DFT results

Compound & Case & Method & Remark & Lattice thermal conductivity reduction at 300 K [%] & 1/κ$_{defective}$ − 1/κ$_{pristine}$ at 300 K [m K/kW] \\
\hline
Ge-I & Sr$_{\mathrm{Ge}}$, q = -2, Sr relaxed off-site to a vacancy–interstitial-like geometry, no electron–phonon scattering, defect density 1e20 cm⁻³ & r2SCAN + T-matrix and Boltzmann transport & this method missed its lab check on dopants that give free carriers; rough, as an atom is too loosely held to be harmonic & 65 & 31 \\